The reaction HBr(g) → HBr(surface, split or whole) on hexagonal La2O3(0001) with 5.8 HBr nm⁻² adsorbed on the initially clean surface (1.20 nm² cell) was studied in RPBE//r2SCAN+rVV10 (remark: not checked against measurements; a rebuilt layer, which a real surface needn't reach), where its mean reaction energy (from zero up to this coverage) equals -1.34 eV and its mean reaction energy (from 3.3 per nm² up to this coverage) equals -0.95 eV.

Within HSE06//r2SCAN+rVV10, the reaction HF(g) → HF(surface, split or whole) on rearranged, fluorinated (10-10) surface of wurtzite ZnO with fluorine on it, after adsorbing 0.7 molecules of HF per square nanometer (1.34 nm² cell) (remark: not checked against measurements; a rebuilt layer, which a real surface needn't reach) is found to have a mean reaction energy (from zero up to this coverage) of -0.59 eV.